Within r2SCAN on HSE06 geometries, substitutional Y on the Hf site paired with substitutional Mg on the Hf site in monoclinic HfO2 (P2_1/c, monoclinic) (charge 0, spin 1/2, about C1 symmetry, nucleus: O with 1 O at 1.32 Å, 1 Hf at 2.26 Å and 1 Y at 2.39 Å, 1.32 Å from the atom with the most spin) (remark: the sign means little, as η is near 1) is found to have a ¹⁷O quadrupolar coupling constant CQ of -14.9 MHz. polar orthorhombic (Pca21) ZrO2 ((011) film at -2% biaxial strain, lowest unconstrained path found for polarization reversal in 32 formula units) was studied in DFT (PBEsol) (remark: not checked against measurements; the path passes a structure below both polar states), where its barrier height for polarization switching equals 19.5 meV per formula unit. Within HSE06-D3(BJ)//r2SCAN+rVV10 with a ωB97M-V cluster correction, the reaction N-H* + Mg(EtCp)2 → N-Mg(EtCp)* + EtCpH (first ligand exchange) on β-Si3N4(0001) with 6.0 NH2 and 6.0 NH per nm² (1.50 nm² cell) (remark: not checked against measurements; a ligand has slipped in that state) is found to have a pre-reaction adsorption energy (negative = energetically favorable) of -0.88 eV. Within r2SCAN+rVV10, the band of the Si-O stretch of O bonded to Mo and Si (mixed with the Mo-O stretch of O bonded to Mo and Si; one mode per cell) at the reacting site after the step O-MoCl4* + H2S → O-MoCl3(SH)* + HCl (earlier: MoCl5 binds at O-H and loses Cl as HCl) on SiO2(101) (α-cristobalite, 4.9 single silanols/nm²) (cell covering 1.6 square nanometres) (remark: such values missed their lab check in r2SCAN+rVV10; the product may have lower forms) is found to have a harmonic normal-mode frequency of 950 cm⁻¹ and a harmonic frequency ω of the deuterated analog (D for H) of 950 cm⁻¹. Within harmonic transition-state theory on RPBE//rev-vdW-DF2, the reaction iPr-dad* → CH3CH(CH3)NCHCHNC(CH3)CH3* + H* on Ni/Si-terminated NiSi(010) (axes b < a < c) (iPr-dad: 1,4-diisopropyl-1,4-diazabutadiene) (remark: may include a sideways shift of the top layer, which this method favours) is found to have a log10(k1/s⁻¹), forward step, T = 200 °C of 4.0, a log10(k1/s⁻¹), forward step, T = 300 °C of 5.5, a log10(k1/s⁻¹), forward step, T = 400 °C of 6.6, a log₁₀(k_−1/s⁻¹), reverse step, per site with θ = 1 for each reacting adsorbate, T = 300 °C of 7.6 and a log10 of the reactive sticking coefficient at 300 °C of -3.8. Within harmonic transition-state theory on optB88-vdW//rev-vdW-DF2, the reaction Mo(PhMe)2* → Mo(cyclo[C(CH2)CHCHCHCHCH])(PhMe)* + H* on Mo(110) precovered with 9.1 NH per nm² (1.75 nm² of surface per periodic cell) (remark: the same calculation in rev-vdW-DF2 missed its lab check on clean surfaces' barriers; the layer has a lower arrangement that the search missed; the barrier may be too high, as the path starts above the reactants' lowest state; the layer rearranges into a higher form than its reference, and a lower one may exist; any barrier to entering the layer is left out; may be too fast, as any rise to the separated fragments isn't counted) is found to have a log10(sr) at 300 °C, with sr the reactive sticking coefficient without blocking by the layer of -4.8. missing O atom with 2 H atoms added, near the boundary of amorphous La2O3 on amorphous SiO2 (1.8 Å into the a-La2O3 from interface 1) was studied in HISS (remark: one site in one model; not checked against measurements), where its passivation energy gain relative to 2 free H atoms (positive = bound), for charge 0 both with and without the added atoms equals 7.07 eV and its total energy gain from adding 2 free H atoms, with the Fermi level at the bottom of the conduction band of amorphous La2O3 equals 7.07 eV. Within r2SCAN+rVV10, AlN(0001), with three F for every four top Al atoms, after adsorbing 1.0 HF per nm² (1.00 nm² cell) (remark: a rebuilt layer, which a real surface needn't reach; from a provisional projection; the polar slab has an unscreened field) is found to have a mean ICOHP before surface modification of the Al–F and Al–N backbonds that stay unbroken (surface Al that binds 1 of the added F atoms) of -4.78 eV and an average ICOHP of intact back bonds to F and N after modification, for surface Al bonded to 1 added F of -4.51 eV. Within DD-PBE0 on HSE06 geometries, substitutional Pt on the Ga site in GaP (charge +1, spin 1, about Cs symmetry, nucleus: P with 4 Ga at 2.36 to 2.37 Å, 5.93 Å from the atom with the most spin, mean of 3 alike) (remark: the ground state is unsure; the isotropic part lacks core polarization) is found to have an isotropic ³¹P hyperfine coupling constant of 20.6 MHz and an axial hyperfine parameter b of phosphorus-31 (with A∥ = a + 2b) of 4.78 MHz. Within RPBE//rev-vdW-DF2, CH3CH2I adsorbed on Rh(111) precovered with 1.9 acac per nm² (1.57 nm² cell, acac: acetylacetonate) (remark: the same calculation in rev-vdW-DF2 missed its lab check on clean surfaces; the clean surface's cell may differ in width) is found to have a change in adsorption energy relative to the clean surface (positive = weaker binding) of 0.54 eV. Within r2SCAN meta-GGA, V_Ga near the interface of pseudomorphic Al0.5Ga0.5N on GaN(0001) (3.6 Å inside GaN from its Ga-polar (0001) interface with Al0.5Ga0.5N (interface 1), bonded to 4 N) (remark: one site in one model; a metastable level in HSE06; the defect moves or rebonds away from this site; the same calculation in HSE06 missed its lab check) is found to have a defect transition level (+3/+2) above EV of GaN of 0.35 eV. Within r2SCAN+rVV10//rev-vdW-DF2, the dissociation of adsorbed RuOF4 into adsorbed RuF4 and O on B-precovered Ru(0001) (23.6 B atoms per nm²) (1.02 nm² of surface per periodic cell) (remark: the same calculation in rev-vdW-DF2 missed its lab check on clean surfaces' barriers; the layer has a lower arrangement that the search missed; the surface itself rearranges; the layer rearranges into a higher form than its reference, and a lower one may exist; the search may have missed a lower arrangement of the layer; it binds differently on the clean surface; further bonds break past the saddle) is found to have a coverage-induced shift of the transition-state energy from its clean-surface value, both relative to the gas phase of 0.11 eV. Within r2SCAN meta-GGA, P diffusion along the Σ11 (113)[1-10] symmetric tilt grain boundary in fcc Cu (remark: this method missed its lab check) is found to have an activation energy for migration of the P–vacancy pair on Cu sites along [1-10] of 0.57 eV, an activation energy for migration of the P–vacancy pair on Cu sites along [33-2] of 0.80 eV, a barrier to phosphorus migration by an interstitial or interstitialcy mechanism along [1-10] of 1.42 eV and a barrier to phosphorus migration by an interstitial or interstitialcy mechanism along [33-2] of 1.61 eV. Within harmonic transition-state theory on rev-vdW-DF2, the reaction Ir(CH2CHCH2)(CO)3* → Ir(CH2CHCH)(CO)3* + H* on Ir(111) precovered with 7.4 O per nm² (1.61 nm² cell) (remark: this method missed its lab check on clean surfaces' barriers; the barrier may be far too high, as the path may not begin at the reactant's lowest pose; may be too fast, as any rise to the separated fragments isn't counted) is found to have a log10(sr) at 300 °C, with sr the reactive sticking coefficient without blocking by the layer of 0.0. Within rev-vdW-DF2//r2SCAN+rVV10, the ligand transfer F* + Ga(CH3)3 → CH3* + GaF(CH3)2, which hands CH3 to a top Li atom (originally bonded to 5 F) on LiF(100) surface (simulation cell with a 1.18 nm² cross-section parallel to the surface) (remark: not checked against measurements; the ligand ends on another atom) is found to have a ΔE_rxn (separated reactants → separated products) of 2.22 eV. O trapped at a vacancy of V in VSi2 (P6_222, hexagonal) (O neighboring 3 Si, incl. V vacancy formation, μ_O from H2O with H2 as product, μ_V from pure V) was studied in r2SCAN+rVV10 on rescaled r2SCAN geometries (remark: not checked against measurements), where its E_sol (no ZPE) equals 4.08 eV and its dissolution energy with r2SCAN zero-point correction equals 3.86 eV.